Formula, Symmetry, Method, Shear modulus (Hill average) [GPa], Young's modulus (Hill average) [GPa], Elastic constant C11 [GPa], Elastic constant C12 [GPa], Elastic constant C13 [GPa]
ZnRb2Cl2Br2, I4/mmm, PBEsol, 8.27, 21.76, 35.78, 11.64, 11.76
Na2SrSnTe4, I-42m, PBEsol, 7.88, 21.40, 38.86, 15.45, 17.65